DFT results

| formula | case | functional | remark | adsorption energy (negative if bound) [eV] |
|---|---|---|---|---|
| GeCl4 adsorbed on amorphous SiO2 with 4.1 OH per nm² | coverage 0.69 per nm², intact | r2SCAN+rVV10 | this method missed its lab check; one small patch, and a learned potential made the glass; the surface is metastable, as it has a lower form | -0.63 |
| SF6 adsorbed on Si(110), with one H on each top Si atom | coverage 0.80 per nm², intact | rev-vdW-DF2//r2SCAN+rVV10 | not checked against measurements | -0.15 |
| MeOH adsorbed on hydroxylated monoclinic HfO2(001), with 7.6 bridging OH per nm² | adsorbed without dissociation, 0.95/nm² | ωB97M-V//r2SCAN+rVV10 | not checked against measurements | -1.14 |
| dichloro(tetramethylethylenediamine)cobalt adsorbed on hydroxylated α-Al2O3(0001), with 15.3 bridging OH per nm² | adsorbed without dissociation, 0.73/nm² | rev-vdW-DF2//r2SCAN+rVV10 | not checked against measurements | -0.98 |